compound; symmetry; system; experiment; functional; remark; result
B2 TlLi; -; -; a = 3.43 Å (CsCl type, 298 K); r2SCAN; -; unit-cell edge length a 3.448 Å
amorphous Al2O3 with 7.2 OH per nm²; -; "reaction O-H* + MoO2Cl2 → O-MoO2Cl* + HCl at a full inhibitor layer of hexamethyldisilazane (bound by SiMe3(NHSiMe3) + H* → SiC3H9* + SiC3H11N; 2.7 per nm²), less one molecule per cell,, 1.11 nm² cell"; -; r²SCAN+rVV10; "not checked against measurements; one patch of a glass that a learned potential made; the slab has a lower form"; "apparent activation energy relative to the separated reactants -0.07 eV; activation barrier relative to the adsorbed state 1.18 eV; E(adsorbed products) − E(separated reactants) -0.63 eV; overall reaction energy, separated reactants to separated products -0.24 eV"
orthorhombic TiSi2; Fddd; Mo diffusion by exchange with a vacancy, on the Ti sublattice, in a pair with one Ti vacancy, cell setting with a < b < c; -; r2SCAN; -; "Bader charge of Mo in the lowest-energy configuration 0.20 e; magnetic moment of the molybdenum atom in the minimum-energy configuration 0.0 μB; ground-state relaxation volume -6.0 Å^3; shortest Mo-Si distance in the lowest-energy state 2.52 Å; shortest Mo-Ti distance in the lowest-energy state 3.17 Å"
cubic ZrAl3; Pm-3m; Zr vacancy; -; RPBE + dilute-defect thermodynamics with r²SCAN vibrations; the same calculation in r2SCAN missed its lab check on diffusion in compounds; "log10 of the equilibrium defect concentration per lattice site at 400 °C in the stoichiometric crystal -4.7; log10 of the equilibrium defect concentration per lattice site at 400 °C with 0.2 at.% excess Al -2.6; log10 of the equilibrium defect concentration per lattice site at 400 °C with 0.2 at.% excess Zr -6.7"
Ti(C6H6)2* on γ-TiAl(110) with Al termination; -; -; -; rev-vdW-DF2; -; "ΔZPVE on adsorption 0.03 eV; q_ads (Bader) 0.07 e; work function shift on adsorption at 1 adsorbate per 1.83 nm² -0.61 eV; maximum harmonic vibrational wavenumber of the adsorbate 3126 cm-1"
t-PbTiO3, 180° domain wall, (110) wall plane; -; with a and b clamped to SrTiO3; -; r²SCAN+rVV10; -; "mean Pb bond length inside a domain 2.656 Å; mean Ti bond length inside a domain 2.008 Å; Pb mean bond length (domain wall) 2.830 Å; Ti mean bond length (domain wall) 2.004 Å; mean lead bond length at the transition state of the moving domain wall 2.831 Å; mean titanium bond length at the transition state of the moving domain wall 2.002 Å"
wurtzite AlN with Ca on 25% of the cation sites and Zr on 25% of the cation sites; -; stress-free, one quasi-random Al24Ca12Zr12N48 cell; -; PBEsol; the same calculation in r2SCAN+rVV10 missed its lab check; square of the thickness-mode electromechanical coupling factor kt 31.7 %
aqueous cleavage of the Ge-Ge bond of Ge(GeH3)(OH)2-GeH3 (a cluster model of germanium) by HF with H3O⁺; -; 3 extra explicit H2O, [preassociated etchant] = 1 M, associative mechanism; -; LC-ωPBE-D3(BJ)/SMD//B3LYP-D4; "this method missed its lab check; ωB97M-V's barriers for Ge and SiGe are far above those from measured etch rates"; "effective activation Gibbs energy at 25 °C (maximum rise above the lowest preceding minimum, reactants and off-path minima included) 163.6 kJ/mol; log10 of the Eyring rate constant per bond (s⁻¹) at 25 °C and 1 M preassociated etchant -15.9"